First-principles data

Formula, System, Functional, Remark, Energy of the initial state relative to the neutral passivated site alone and HCl in the gas [eV]
"dangling bond on a silicon atom with two Si and one O nearest neighbors, in the vicinity of the Al2O3/Si(001) interface", "0.6 Å into the Si from interface 1, the upper (001) face of Si against Al2O3, total charge 0, reaction: among the atoms of Si-H + HCl, a step that breaks Si-H and O-H and forms Si-Cl, Al-O and H-H", r2SCAN+rVV10, one path at one site in one model; not checked against measurements, -0.29